DFT results

When Zr-site Nb in amorphous Cu50Zr50 (averaged over sites) is calculated with PBEsol on r2SCAN geometries (remark: the same calculation in r2SCAN missed its lab check; a learned potential made the glass; only 1 site gave a value; sites were chosen for an easy hop of the host's atom), the activation energy of the vacancy hop relative to Zr's own (barrier difference less binding) is 0.58 eV.
When Zr-site Ta in amorphous Ni50Zr50 (averaged over sites) is calculated with RPBE on r2SCAN geometries (remark: the same calculation in r2SCAN missed its lab check; a learned potential made the glass; only 1 site gave a value; sites were chosen for an easy hop of the host's atom), the activation energy of the vacancy hop relative to Zr's own (barrier difference less binding) is 0.57 eV.
When Sb on Zr's site in amorphous Ru50Zr50 (mean over sites) is calculated with r2SCAN (remark: this method missed its lab check; a learned potential made the glass; only 1 site gave a value; sites were chosen for an easy hop of the host's atom), the activation energy of the vacancy hop relative to Zr's own (barrier difference less binding) is -0.34 eV.